Computed values

gaseous AlMe2(NEt2), name: (diethylamido)dimethylaluminium by CCSD(T)//ωB97X-D3(BJ) (remark: not checked against measurements; the ion is at best metastable) -> adiabatic electron affinity -0.18 eV, anion vertical detachment energy 0.48 eV
gaseous FeH, name: iron monohydride by CCSD(T)//ωB97X-D3(BJ) (remark: spin-contaminated) -> adiabatic electron affinity 0.93 eV
gaseous SnMe3(NMe2), name: (dimethylamido)trimethyltin by CCSD(T)//ωB97X-D3(BJ) (remark: not checked against measurements; the ion is at best metastable) -> adiabatic electron affinity -0.43 eV, anion vertical detachment energy 0.92 eV
gaseous YCl2(PMe3), name: dichloro(trimethylphosphine)yttrium by ωB97M-V//ωB97X-D3(BJ) (remark: not checked against measurements; a ground state's spin is unsure) -> adiabatic electron affinity (the anion is in loosely held pieces) 0.80 eV
gaseous MoCl4(OSiMe3), name: tetrachloro(trimethylsiloxo)molybdenum by ωB97M-V//ωB97X-D3(BJ) (remark: not checked against measurements) -> adiabatic electron affinity 3.67 eV
gaseous Si(nBu)Cl3, name: butyltrichlorosilane by CCSD(T)//ωB97X-D3(BJ) -> adiabatic electron affinity 0.23 eV
gaseous La(NEtMe)2, name: bis(ethylmethylamido)lanthanum by ωB97M-V//ωB97X-D3(BJ) (remark: not checked against measurements) -> adiabatic electron affinity 0.61 eV
gaseous Y(OAc)3, name: tris(acetato)yttrium by ωB97M-V//ωB97X-D3(BJ) (remark: not checked against measurements; the ion is at best metastable) -> adiabatic electron affinity -0.34 eV, anion vertical detachment energy 0.44 eV